r2SCAN+rVV10 predicts that CdP2 (I4122) has an average effective mass of the heavier carrier of 0.56 mₑ.
DFT-r2SCAN gives Tl2SiF6 (F-43m) a volume of 18.9 A^3/atom.